Calculated properties

When a rearranged form of bare β-Ga2O3(010), after adsorbing 10.2 HBr per nm² (1.37 nm² cell) is calculated with r²SCAN+rVV10 (remark: a rebuilt layer, which a real surface needn't reach; from a provisional projection), the back-bond strength as mean ICOHP before modification, Ga–O bonds that stay intact at surface Ga bonding to 1 added Br is -4.69 eV and the mean ICOHP of the intact Ga–O back bonds after modification, for surface Ga bonded to 1 added Br is -4.61 eV. When an O atom (bonded to 2 In and 1 Ga; 2.65 Å from the defect) at an O vacancy (charge +2; the missing O was bonded to 3 Ga; nearest metals Ga at 2.0 Å, Ga at 2.2 Å, Ga at 2.3 Å, Ga at 3.2 Å and Ga at 3.9 Å) in amorphous In-Ga oxide (In:Ga = 1:5) is calculated with DFT-r2SCAN (remark: such values missed their lab check; a learned potential made the glass), the nuclear quadrupole coupling constant C_Q of ¹⁷O is 5.52 MHz and the quadrupole asymmetry parameter η is 0.54. When the 4-cation-layer rutile (P42/mnm) TiO2(110) slab in vacuum (5 adsorbed H2O per face in a 2×1 cell (38 Å²)) is calculated with r²SCAN on r²SCAN+rVV10 geometries (remark: not checked against measurements; these methods wrongly put other TiO2 phases below rutile), the energy with respect to bulk rutile (P42/mnm) and gas-phase H2O at 0 K is -270.4 meV per cation. We ran transition-state theory on ωB97M-V//r²SCAN+rVV10 on the reaction [C11H19O2]* + HfCl4 → Cl* + [C11H19O2]HfCl3 at a full inhibitor layer of 2,2,6,6-tetramethyl-3,5-heptanedione (enol) (bound by Hthd + OH* → C11H19O2* + H2O; 1.4 per nm²) on amorphous SiO2 surface with an OH density of 4.1 nm⁻² (surface cell area 1.45 nm², p = 10 Pa) (remark: not checked against measurements; an unconfirmed saddle; one patch of a glass that a learned potential made; the reference layer relaxed to a lower form; the slab has a lower form; with estimated vibrations) and found that its log₁₀ of the net reaction rate per surface site (s⁻¹) at 150 °C, side reactions ignored is -15.3, its log₁₀ of the net reaction rate per surface site (s⁻¹) at 250 °C, side reactions ignored is -12.6 and its log₁₀ of the net reaction rate per surface site (s⁻¹) at 350 °C, side reactions ignored is -10.7. We ran r²SCAN+rVV10 on Nb(100) and found that its work function φ is 3.6 eV. We ran LAK + Boltzmann transport with a constant mean free path on LaAu2Si2 (I4/mmm) (r2SCAN structure) (remark: the same calculation in r2SCAN missed its lab check) and found that its ordinary low-field Hall coefficient RH for B ∥ a at 295 K (negative for electrons) is 4.29 ×10⁻¹⁰ m³/C, its ordinary weak-field Hall coefficient at 295 K with the field along the c axis (negative for electron-like carriers) is 1.88 ×10⁻¹⁰ m³/C and its directionally averaged low-field Hall coefficient R0 at T = 295 K is 3.49 ×10⁻¹⁰ m³/C. When a Ge dangling bond (backed by two Ge and one O) with added OH near the interface of Al2O3 on Ge(001) (top interface Al2O3/Ge(001), no. 1, 0.8 Å on the Ge side) is calculated with HISS (remark: one site in one model; the site was built around H, so may be tight; a lower structure may be missing; the passivant also bonds to other atoms; not checked against measurements), the passivation reaction energy (negative if exothermic) exchanging atoms with O2 molecules and H2 molecules (Fermi level at mid-gap of Ge) is -3.86 eV and the energy of passivation by H2O with elimination of 1/2 H2 (EF midway between the Ge VBM and CBM, negative if exothermic) is -1.10 eV. We ran RPBE//rev-vdW-DF2 on the reaction CoCp2* + H* → Co(Cp)* + CpH* on Co/Si-terminated CoSi(100) (remark: this method puts whole depositions too far uphill) and found that its ΔE_rxn (species adsorbed separately) is -1.29 eV. When the aqueous cleavage of the Si-Si bond of SiH3-SiH3 (a cluster model of silicon) by water (helped by F⁻) (3 added explicit waters, c(etchant) = 1 mol/L, associative path instead of the lowest path located) is calculated with PBE0-D3(BJ)/SMD//B3LYP-D4 (remark: this method missed its lab check), the overall free-energy barrier ΔG‡ (25 °C, largest climb from the reactants or any earlier minimum) is 100.5 kJ mol⁻¹. We ran rev-vdW-DF2//r²SCAN+rVV10 on the reaction WCl5 → WCl4* + Cl* (dissociative adsorption) on pristine Rh(111) surface (surface supercell of 0.99 nm²) (remark: r2SCAN+rVV10 missed its lab check on barriers; its electronic state is in doubt; r2SCAN+rVV10's magnetism here may be an artefact) and found that its energy barrier measured from the adsorbed state is 0.11 eV, its ΔETS with reactants at infinite separation as reference is -3.82 eV and its activation energy for the back reaction is 0.40 eV. We ran r²SCAN+rVV10 on an orthorhombic (Pca2_1) Hf0.5Zr0.5O2(001) ferroelectric capacitor with Mo(110) electrodes at zero bias (8 cation planes thick, ordered alloy, bcc Mo strained to fit the film, single domain, polarization counted from cubic fluorite, with Si in place of all the outermost cations at its top interface, polarized toward the top interface) (remark: not checked against measurements; an interface reacted) and found that its zero-field out-of-plane polarisation of the structure at the film centre, referenced to the cubic fluorite phase is 49.0 μC/cm², its displacement field D in the middle of the film is 47.2 μC/cm² and its mid-film ε⊥ (vs. bulk clamped to the film's in-plane lattice) is 0.1 %. When an O atom (bonded to 1 Ga and 2 Zn; 3.19 Å from the defect) at an O vacancy (charge +2; the missing O was bonded to 3 Ga; nearest metals Ga at 1.9 Å, Ga at 1.9 Å, Ga at 2.4 Å, Zn at 2.7 Å and Zn at 3.1 Å) in amorphous mixed oxide of indium, gallium and zinc in the atomic proportions 1:3:2 is calculated with LAK on r²SCAN geometries (remark: such values missed their lab check; a learned potential made the glass), the nuclear quadrupole coupling constant C_Q of ¹⁷O is 3.99 MHz.